Simulation summary

We ran rev-vdW-DF2//r2SCAN+rVV10 on the reaction H2O(g) → O(surface) + H2(g) on Ge(111) whose top Ge atoms each carry one Cl, after 0.8 O per nm² have adsorbed (cell area 1.25 nm²) (remark: r2SCAN+rVV10 missed its lab check on metals; a rebuilt layer, which a real surface needn't reach) and found that its mean reaction energy (from zero up to this coverage) is 1.03 eV.